r2SCAN predicts that SnSi3 (Fmm2) has a shear modulus (Hill average) of 40.76 GPa, a Young's modulus (Hill average) of 102.8 GPa, a Poisson's ratio (Hill average) of 0.261, a Vickers hardness (empirical estimate) of 6.154 GPa and a longitudinal speed of sound in a polycrystal of 6.076 km/s. r2SCAN gives Ta2AuAl (Cmm2) a formation energy of -0.18 eV/atom. HSE06 gives Lu₂SiO₅ (C2/c, no. 15) a calculated band gap of 6.43 eV. Experiment gives Lu2SiO5 (monoclinic C2/c) an optical gap of 6.22 eV (single crystal, 298 K, Ce-doped, (001) plate, linear extrapolation of absorption edge, optical transmission). r2SCAN gives K₂Sb₂STe₂Se (P1, no. 1) a density of 3.884 g/cm³, a mean distance to the nearest neighbour of 2.790 Å, a lattice constant a of 6.630 Å, a lattice constant b of 6.769 Å, a lattice constant c of 7.428 Å and a mean distance from the K site to its 5 nearest neighbours of 3.403 Å.